Calculated properties

When lithium cuprate (space group No. 12) is calculated with r2SCAN, the calculated density is 3.98 g/cm³, the signed distance to the hull of all other phases (positive above) is 31 meV atom⁻¹ and the cohesive energy is 4.07 eV per atom. Measurements on Li2CuO2 (Immm) find a density of 3.68 g/cm³ (single crystal, X-ray diffraction). We ran r2SCAN on IrRhMn (space group No. 107) and found that its calculated density is 14.12 g/cm³, its cohesive energy is 5.54 eV per atom and its DOS at the Fermi level is 0.838 per eV per atom. When wolframite-type ScNbO4 (space group P2/c) is calculated with r2SCAN, the calculated density is 4.80 g/cm³, the signed distance to the hull of all other phases (positive above) is -54 meV atom⁻¹ and the cohesive energy is 7.00 eV per atom. We ran r2SCAN on antimony(III) oxide (space group No. 12) and found that its calculated density is 5.24 g/cm³, its signed distance to the hull of all other phases (positive above) is 29 meV atom⁻¹ and its cohesive energy is 4.10 eV per atom. Experimentally, Sb2O3 (phase not stated) has a density of 5.5 g/cm³ (specific gravity, commercial pigment or extender grade) and a cohesive energy of 4.14 eV per atom (heats of formation). We ran r2SCAN+rVV10 on Mn₂TaK₃P₄ (space group No. 8) and found that its calculated density is 3.53 g/cm³, its signed distance to the hull of all other phases (positive above) is 136 meV atom⁻¹ and its cohesive energy is 3.82 eV per atom. When Zn₄Pd₂Ni₂La₃ (space group No. 71) (no spin) is calculated with r2SCAN, the calculated density is 7.79 g/cm³, the cohesive energy is 3.71 eV per atom and the DOS at the Fermi level is 0.57 per eV per atom. We ran PBE on OsNi₄Ta₄B₂ (space group No. 65) and found that its calculated density is 13.96 g/cm³, its signed distance to the hull of all other phases (positive above) is 21 meV atom⁻¹, its cohesive energy is 7.08 eV per atom and its DOS at the Fermi level is 0.41 per eV per atom. When Cu₅LuS₄ (space group No. 2) (no spin) is calculated with PBE, the calculated density is 6.09 g/cm³ and the cohesive energy is 3.99 eV per atom. Measurements on Cu5LuS4 (hexagonal Cu5RTe4 type) find a density of 5.77 g/cm³ (direct density measurement). When Mn3SeS2 (space group Immm) is calculated with r2SCAN, the calculated density is 4.70 g/cm³, the signed distance to the hull of all other phases (positive above) is 52 meV atom⁻¹ and the cohesive energy is 4.03 eV per atom. We ran PBE on Sn₅AlK (space group No. 36) and found that its calculated density is 4.78 g/cm³, its signed distance to the hull of all other phases (positive above) is 8 meV atom⁻¹, its cohesive energy is 2.99 eV per atom and its DOS at the Fermi level is 0.03 per eV per atom. We ran r2SCAN+rVV10 on CuLiO₂ (space group No. 15) and found that its calculated density is 4.16 g/cm³ and its cohesive energy is 4.10 eV per atom. We ran r2SCAN on Cu₄Rb₃O₈ (space group No. 2) and found that its calculated density is 4.23 g/cm³, its signed distance to the hull of all other phases (positive above) is 33 meV atom⁻¹, its cohesive energy is 3.69 eV per atom and its DOS at the Fermi level is 0.47 per eV per atom. We ran r2SCAN on SnTiLu (space group No. 139) and found that its calculated density is 8.16 g/cm³, its signed distance to the hull of all other phases (positive above) is 9 meV atom⁻¹, its cohesive energy is 4.66 eV per atom and its DOS at the Fermi level is 0.51 per eV per atom. When NiGdAs (space group No. 216) is calculated with r2SCAN, the calculated density is 8.46 g/cm³, the signed distance to the hull of all other phases (positive above) is 178 meV atom⁻¹ and the cohesive energy is 4.83 eV per atom. We ran r2SCAN+U on ZnCrF7 (space group Imma) and found that its calculated density is 3.34 g/cm³ and its signed distance to the hull of all other phases (positive above) is 13 meV atom⁻¹. When chalcopyrite CuTlSe₂ is calculated with r2SCAN+rVV10, the calculated density is 7.00 g/cm³, the signed distance to the hull of all other phases (positive above) is 10 meV atom⁻¹, the cohesive energy is 3.25 eV per atom and the DOS at the Fermi level is 0.02 per eV per atom. Experiment gives it a density of 7.11 g/cm³ (chalcopyrite, L.T.).